Computed values

Formula & Symmetry & System & Method & Remark & Result \\
\hline
tetragonal Zr₂WSi₂ & No. 127 & - & RPA@r²SCAN & - & formation energy -0.73 eV/atom \\
tetragonal CsRb₂MnO₄ & No. 82 & - & PBEsol & - & formation energy -1.68 eV/atom \\
trigonal SrPbO₂ & No. 164 & - & LDA & doubtful: it includes the strain energy of another functional's geometry & formation energy -2.06 eV/atom \\
CuInSi2O6 & R3 & +0.5% biaxial strain in the (0001) plane & GW (G0W0 from r²SCAN) & - & theoretical band gap 2.10 eV \\
gamma-Ge₂SiN₄ & - & -1.5% biaxial strain in the (001) plane & LDA & - & energy relative to the unstrained cell 6.729 meV/atom; mean in-plane stress, positive in tension -8.072 GPa \\
Ba4Au2AsP & P2/m & - & PBE0-1/3 & - & theoretical smallest direct gap 2.070 eV \\
orthorhombic SmYCo & No. 71 & -1% biaxial strain in the (100) plane & PBEsol & doubtful & volume 24.1 Å³/atom \\
triclinic C₂₃H₁₁F₅Te₂S₂ & No. 2 & - & rVV10 & - & lowest optical phonon at the zone centre (negative if imaginary) 31.62 cm⁻¹ \\